{"compound": "interstitially O-doped (2 -3 5)/(-1 0 -1) asymmetric GB (104°) in the MnP-type phase of NiSi", "system": "site ranked 141 of 156 from the most stable by a learned potential, 0.79 solute atoms per nm²", "method": "r2SCAN meta-GGA", "remark": "may depend on the cell's size", "minimum O–Si separation [Å]": 1.72, "Bader charge of the O solute [e]": -1.58, "Voronoi volume of the O solute [Å3]": 10.5}
{"compound": "TiSi2", "space_group": "Fddd", "system": "O migration by the interstitial mechanism, at the highest saddle for diffusion in three dimensions, O next to 3 Si and 1 Ti", "method": "r2SCAN meta-GGA", "d_min(O-Si) [Å]": 1.82, "d_min(O-Ti) [Å]": 1.94, "shortest distance from O to any Si site of the undistorted host lattice [Å]": 1.63, "O jump distance [Å]": 1.64}